Formula	System	Method	Remark	Be 1s core-level shift (CLS) referenced to the ideal bulk crystal [eV]
wurtzite BeO	vacant Be site complexed with a vacant O site, charge 0, atom: Be with 4 O at 1.56 to 1.70 Å, 2.6 Å from the defect	PBEsol ΔSCF on r2SCAN geometries	such values missed their lab check, which had only other elements	-0.68